Simulation summary

compound  method  energy difference for the hop (final minus initial) [eV]  migration barrier [eV]
Si migration along the Si⁰-Si³⁺-O path at the Si(110)/SiO₂ interface under -0.1% strain (model A, entry 1, Si-Si bond length 2.33 Å, Si-O-Si bond angle 125°)  PET-MAD (a learned potential)  -1.25  0.0911
C diffusion via the O–Si⁴⁺–O path at the SiO₂/Si(001) interface (model A, around site 31, ∠Si–O–Si = 161° and 148°)  HSE06 (CP2K, on a learned potential's structure)  -1.02  1.69